* α-cristobalite SiO2(101) with 4.9 single silanols per nm², band of the Si-O stretch of OH bonded to Si (mixed with the motion of the slab's own bonds; 3 modes per cell) at the reacting site after the step O-H* + HfBr4 → O-HfBr3* + HBr, 1.6 nm² cell: r²SCAN+rVV10 (remark: the product may have lower forms) mean length of the bonds involved in the stretch 1.622 Å, Cartesian force constant of the bonded pair projected onto the bond axis 27.5 eV/Å², contribution of the assigned motion to the band 72 %
* adsorbate-free GaN(10-10), band of the antisymmetric Ga-N stretch of N bonded to three Ga and Mo (mixed with the Ga-N stretch of N bonded to three Ga and Mo; the 2nd highest in wavenumber of 3 such; one mode per cell) at the reacting site after the step MoO2Cl2 → MoO2Cl* + Cl*, cell area 1.0 nm²: rev-vdW-DF2 (remark: the product may have lower forms) mean length of the bonds involved in the stretch 2.028 Å
* hydroxylated monoclinic HfO2(001), with 7.6 bridging OH per nm², band of the O-H stretch of hydrogen-bonded OH bonded to two Hf (the lower in wavenumber of 2 such; one mode per cell) at the reacting site after the step O-H* + O-HfCl3* → (O)2HfCl2* + HCl (earlier: HfCl4 binds at O-H and loses Cl as HCl; one surface proton had also moved), 1.1 nm² cell: DFT-PBEsol (remark: the product may have lower forms) mean length of the bonds involved in the stretch 1.034 Å
* (2×2)-O/Ru(0001), 0.25 ML in hcp hollow sites, band of the symmetric Ti-O stretch of O bonded to three Ru and Ti (mixed with the Ru-O stretch of O bonded to three Ru and Ti; one mode per cell) at the reacting site after the step Ti(NMe2)4 → Ti(NMe2)3* + NMe2*, cell area 1.0 nm²: r²SCAN+rVV10 (remark: the product may have lower forms) mean length of the bonds involved in the stretch 1.988 Å, Cartesian force constant of the bonded pair projected onto the bond axis 6.5 eV/Å², contribution of the assigned motion to the band 50 %
* otherwise H-covered Si(001)-2×1, band of the antisymmetric C-H stretch of CH3 bonded to Si (2 modes per cell) at the reacting site after the step SiH3CH3(g) → SiH3* + CH3* (at the two atoms of one dimer (bare Si and bare Ge)), 2.4 nm² cell: rev-vdW-DF2 (remark: the product may have lower forms) mean length of the bonds involved in the stretch 1.103 Å
* Ge(100)-(2×1), with one SH and one H on each dimer, and every SH on the same side of the row, band of the S-H stretch of SH bonded to Ge (one mode per cell) at the reacting site before the step S-H* + HfCl4 → S-HfCl3* + HCl, 1.3 nm² cell: rev-vdW-DF2 mean length of the bonds involved in the stretch 1.359 Å
* amorphous InGaZnO4 surface with 6.9 OH groups per nm², band of the Ga-O stretch of OH bonded to Ga (one mode per cell) at the reacting site after the step O-H* + O-ZnEt* → (O)2Zn* + C2H6 (earlier: ZnEt2 binds at O-H and loses Et as C2H6), cell area 1.2 nm²: rev-vdW-DF2 (remark: one small patch, and a learned potential made the glass; the product may have lower forms) mean length of the bonds involved in the stretch 1.836 Å
* hydroxyl-terminated hexagonal La2O3(0001) with a surface OH density of 10.0 nm⁻², band of the O-H stretch of weakly hydrogen-bonded OH bonded to Hf and two La (one mode per cell) at the reacting site before the step O-HfCl3* + H2O → O-HfCl2(OH)* + HCl (earlier: HfCl4 binds at O-H and loses Cl as HCl), cell area 1.2 nm²: rev-vdW-DF2 (remark: one of several forms of this termination) mean length of the bonds involved in the stretch 0.980 Å